Simulation summary

Task: estimate the r2SCAN+rVV10 result for a MoSi₂ (001)/triclinic HfZrO₄ (001) [baddeleyite (001)] junction, coincidence cell 2.
Answer: shortest nearest-neighbor distance across the interface 1.70 Å and interface dipole 0.731 eV

Q: What does r2SCAN+rVV10 with HSE06 band edges give for the KLuS₂ (101̄4)/GaP (110) heterojunction?
A: The valence band offset ΔE_v (positive if lower in GaP) is -0.789 eV and the conduction band offset ΔE_c (positive if lower in GaP) is 0.281 eV.

Task: estimate the r2SCAN+rVV10 result for R-3c ZnCO3(10-14) on R-3c GaBO3(10-14).
Answer: interfacial work of separation 1.63 J/m2, shortest nearest-neighbor distance across the interface 2.06 Å and interface dipole -0.574 eV

Task: estimate the r2SCAN+rVV10 result for I41md NbAs(101) on Pnma LaYO3(001) (remark: this method failed a lab check: work of separation).
Answer: interfacial work of separation 2.19 J/m2

Q: What does r2SCAN+rVV10 with HSE06 band edges give for a Ti₅Si₄ (001) contact on RbAu (110) (remark: this method failed a lab check: a barrier's change between two metals on one substrate)?
A: The barrier height Φ_Bn is -0.262 eV and the barrier height Φ_Bp is 0.442 eV.

Q: What does r2SCAN+rVV10 give for Fm-3m Ag(100) on Fm-3m SrO(100)?
A: The shortest nearest-neighbor distance across the interface is 2.61 Å and the interface dipole is 1.86 eV.

Q: What does r2SCAN+rVV10 with HSE06 band edges give for the Cs₂TeCl₆ (110)/BaSnO₃ (110) heterojunction?
A: The valence band offset ΔE_v (positive if lower in BaSnO₃) is 0.914 eV and the conduction band offset ΔE_c (positive if lower in BaSnO₃) is 1.52 eV.

Task: estimate the r2SCAN+rVV10 with HSE06 band edges result for 1L-InSe in contact with Pt (111) (remark: this method failed a lab check: a barrier's change between two contacts, against spectra).
Answer: barrier height Φ_Bn 0.645 eV and barrier height Φ_Bp 1.77 eV

Task: estimate the r2SCAN+rVV10 with HSE06 band edges result for P63/mmc Na3P(0001) on R-3 ZnTiO3(0001).
Answer: valence band offset ΔE_v (positive if lower in ZnTiO₃) 2.26 eV and conduction band offset ΔE_c (positive if lower in ZnTiO₃) -1.35 eV

Task: estimate the r2SCAN+rVV10 result for Li(110) on NbC(110) (rock salt structure).
Answer: interfacial work of separation 2.71 J/m2, adhesion work (no more than twice the surface energy of the metal) 1.10 J/m2, contact angle 0 deg and interface spacing 1.70 Å

Task: estimate the r2SCAN+rVV10 with HSE06 band edges result for the CaS (100)/SrO (100) heterojunction.
Answer: valence band offset ΔE_v (positive if lower in SrO) 0.380 eV and conduction band offset ΔE_c (positive if lower in SrO) -0.999 eV

Task: estimate the r2SCAN+rVV10 result for a La₂SiO₅ (010)/TbN (100) junction.
Answer: interfacial work of separation 0.798 J/m2, shortest nearest-neighbor distance across the interface 2.28 Å and interface dipole 0.111 eV